Calculated properties

AgTe5 (Cmcm, No. 63), (0 2 3) slab / r²SCAN+rVV10 / work function 5.1 eV
BaAg2MnV2O8 (P-3, No. 147), (11-24) slab / r²SCAN+U / surface energy 0.7 J/m2
Ca2ScSbO6 (P21/c) / r2SCAN / electronic permittivity 3.89 / lowest optical vibration at Γ 115 cm⁻¹ / highest vibration at Γ, with the longitudinal shift 752 cm⁻¹ / mean frequency of the polar vibrations 212 cm⁻¹
Pr2C2H (C2/c, No. 15) / r2SCAN / phonon-limited resistivity at 300 K along the best direction in r2SCAN, with any correction for spin-orbit coupling 53.87 μΩ cm
BaSnS2 (P21/c) / HSE06 / calculated band gap 2.4 eV; vs observed: band gap 2.4 eV (monoclinic)
CuC2NH5I (C2/c, No. 15) / BSE on r²SCAN / linear dichroism of the N K edge 5.28 Mb / depth of the N K edge's first peak under the conduction band by the Bethe-Salpeter equation -1.3 eV
AuTaO4 (P-1) / r²SCAN+U / shear modulus 49 GPa / Young's modulus 129 GPa
4H-SiC / r2SCAN / bulk modulus 230 GPa; vs observed: bulk modulus 220 GPa (4H, 300 K, adiabatic, from measured elastic constants)
Y2AuSn (Fm-3m) / r²SCAN+rVV10 / net moment 0.2 μB/atom
Mn6Co5Ge (Cmmm, No. 65) / r2SCAN / volume 12 Å³/atom
Al11S16 (P-4m2, No. 115) / r²SCAN, from the optical spectrum / plasma energy of the free electrons 2.23 eV
ordered CdSn0.5Si0.5P2 (I-4, No. 82), start: r²SCAN / G₀W₀@r²SCAN / least direct gap by G0W0 from r2SCAN 1.98 eV / excess of the least direct gap over the band gap by G0W0 from r2SCAN 0.00 eV
MgAl2O4 spinel / time-dependent r²SCAN / main peak of electron energy loss by TDDFT 24.9 eV
Ra3Si6O9N4 (P3, No. 143) / r²SCAN with the gap of HSE06, with independent particles / film's extinction coefficient k at 365 nm 0.00 / film's refractive index n at 365 nm 1.81
CaAl2Se4 (Cccm, No. 66) / DD-RSH-CAM with spin-orbit coupling / calculated band gap 4.4 eV
melilite-type Sm2Be2GeO7 / r²SCAN+rVV10 (remark: 4f moments left out) / net moment 0.0 μB/atom
Na3InF6 (P21/c, No. 14) / r2SCAN / net moment 0.0 μB/atom
chalcopyrite CuGaSe2 (I-42d, No. 122) / r²SCAN+rVV10 / energy of formation -0.6 eV/atom; vs observed: formation enthalpy -316.6 kJ/mol, or -0.8203 eV/atom
Fe3Ni (P63/mmc, No. 194), (21-30) slab / r2SCAN / surface energy 2.2 J/m2
Gd3CuO6 (P-1, No. 2), temperature: 300 / r²SCAN+U / share of the heat-carrying phonons' scattering that is by four-phonon collisions at 300 K by the Boltzmann equation in r2SCAN+U 13.9 % / free path beyond which half of the heat is carried at 300 K by the Boltzmann equation in r2SCAN+U 17.4 nm
2H-CdI2 / r²SCAN+rVV10 / density 5.65 g/cm³ / energy above competing phases -80 meV/atom / cohesive energy 2.12 eV/atom; vs observed: density 5.67 g/cm³ (α (C6)), cohesive energy 126 kcal/mol (CdI2 type)
MnFe4 (Fmmm, No. 69), (1 1 5) slab / r2SCAN / work function 4.7 eV
MgCuSb (Pnma, No. 62) / r2SCAN / energy of formation -0.3 eV/atom
AgIn3Sb2Te2 (P-4m2, No. 115) / HSEsol / static permittivity 14